r2SCAN ΔSCF run on bromellite (beryllium oxide), interstitial H (H_i), charge +1, atom: Be with 4 O at 1.59 to 1.72 Å and 3 Be at 2.16 Å, 1.8 Å from the defect (remark: such values missed their lab check, which had only other elements) finished: core-level Be 1s binding-energy shift (relative to the perfect crystal) = 1.13 eV, initial-state part of the Be 1s shift (relative to the perfect crystal) = 1.17 eV, final-state (screening) part of the Be 1s shift (relative to the perfect crystal) = -0.04 eV